Simulation summary

HSE06 gives La3NiCu3 [C2/m] a calculated energy band gap of 0.0 eV.
HSE06 gives a (10-10) film of La6GaSn2 (about 7 Å thick (on the ordered crystal's own axes), with Sc for the outermost La) a calculated energy band gap of 0.0 eV.
PET-OMat-S (machine-learned potential) gives V4PdAu3Ni16 [P-43m, #215] a bulk modulus K of 189 GPa.
PBEsol predicts that HfTiW2O8 [Cm, #8] has an E_f of -2.5 eV atom⁻¹.
HISS predicts that the (11-20) surface plane of Mg2Zn3SSe4 [R3m, #160] (4.0 Å film) has an ionization energy of 6.9 eV.
r2SCAN predicts that the (010) surface plane of MgCd2ZnO4 [C2/m, #12] (4.7 Å film) has an E_vac − EF of 4.7 eV.
HISS predicts that a substitutional Sn impurity at the Sb site (SnSb) (site 3 of 3) in GaBPSb [Cm, #8] (1 in 6) has a D(E) averaged from about 0.4 eV below to about 0.4 eV above EF of 0.066 states/eV per atom.
PET-MAD-S 1.6 (machine-learned potential) gives a neutral Nb-on-Zr antisite defect (NbZr) in ZrNb2N3 [R32, #155] (48-atom cell, from the pure elements) a ΔEf of 1.3 eV.